HfTa2B7 in P2/m by r²SCAN -> net magnetic moment μ 0.00 Bohr magnetons per atom